Simulation summary

At the ωB97X-D3(BJ) level, gaseous ZnMe(OPh) (name: methyl(phenoxo)zinc) shows a Zn-C distance (center to ligand) of 1.922 Å, a Zn-O distance of 1.795 Å and a C-Zn-O angle of 176 degrees.
At the r2SCAN-D4/SMD//B3LYP-D4 level, the reaction in which H2O2 oxidizes the Si-Si bond of the silicon model cluster Si(OH)F2-SiH3 in water (reactants plus 3 explicit H2O, etchant conc. 1 M, multistep oxidative route) (remark: this method missed its lab check; in ωB97M-V/SMD it lies below a neighboring minimum, so is no barrier from that side) shows a Gibbs energy of the first transition state relative to the separated reactants (Si-O forms and H transfer, 25 °C) of 30.2 kJ/mol.
According to optB88-vdW//r2SCAN+rVV10, the reaction O-H* + MoOCl4 → O-MoOCl3* + HCl on amorphous Ta2O5 with 4.7 OH per nm² (1.27 nm² cell) (remark: r2SCAN+rVV10 missed its lab check on barriers; a lower path may exist; a proton moves first, over the path's highest saddle; one patch of a glass that a learned potential made; other bonds change too; the slab has a lower form) has a transition-state energy (relative to the separated reactants, after a proton's move) of -1.40 eV.
According to LAK on r2SCAN geometries, an In atom (bonded to 6 O at 2.08 to 2.49 Å) in low-density amorphous InGaZnO4 (5.53 g/cm³) (quenched, defect-free, sample ID 1) (remark: such values missed their lab check, which had only other elements; a learned potential made the glass; the sign means little, as η is near 1) has a quadrupole coupling C_Q of ¹¹⁵In of -139 MHz.